Simulation summary

Calculations on the Fe_{W} defect in W (tungsten) in Pm-3n, no. 223 (the lowest of the inequivalent sites) with PBEsol on r2SCAN geometries (remark: not checked against measurements) yield an E_sol(Fe) vs. bulk Fe of 0.34 eV.

Calculations on the P_{i} defect in NbAl3 (niobium trialuminide) in I4/mmm, no. 139 (most stable site, P next to 5 Al and 3 Nb, host Al displaced off the lattice sites, P taken from PH3 with release of H2) with r2SCAN+rVV10 on rescaled r2SCAN geometries (remark: not checked against measurements) yield a solution energy E_sol excluding zero-point energy of 4.00 eV and a zero-point-corrected dissolution energy (zero-point term from r²SCAN) of 3.83 eV.

With optB86b-vdW on r2SCAN geometries, we obtain for bismuth on a lattice site in iridium in Fm-3m, cubic (remark: not checked against measurements) an E_sol(Bi) vs. bulk Bi of 2.78 eV.

With r²SCAN, we obtain for an extra Ir atom in amorphous La2Hf2O7 (charge +1, Fermi level at mid-gap, mean over cells' lowest sites) (remark: not checked against measurements; a learned potential made the glass) a solution energy with bulk iridium as the reference state of 2.62 eV and an E_sol (ref. free Ir atom) of -4.48 eV.

With r²SCAN, we obtain for amorphous Ge2As3Se5 with one added Mo atom (charge 0, mean over cells' lowest sites) (remark: not checked against measurements; a learned potential made the glass; the guest binds to a flaw of the glass in some cells) a solution energy with bulk molybdenum as the reference state of 0.17 eV and an E_sol (ref. free Mo atom) of -5.45 eV.

With RPBE on r2SCAN geometries, we obtain for the Li_{Ta} defect in Ta2AlC in P6_3/mmc, no. 194 (remark: not checked against measurements) a heat of solution of lithium (references: bulk Li and bulk Ta) of 1.37 eV.

Calculations on Pd on Rh's site in RhAl in Pm-3m (rich limits set by the pure elements or spontaneous vacancies, ignoring other compounds) with PBEsol on r2SCAN geometries (remark: not checked against measurements) yield a heat of solution of bulk palladium at the Rh-rich limit of 0.69 eV and a heat of solution of bulk palladium at the Al-rich limit of -1.24 eV.

With r²SCAN, we obtain for Pt on C's site in ZrC in Fm-3m (remark: not checked against measurements) a solution energy of Pt relative to bulk Pt and diamond of 3.25 eV.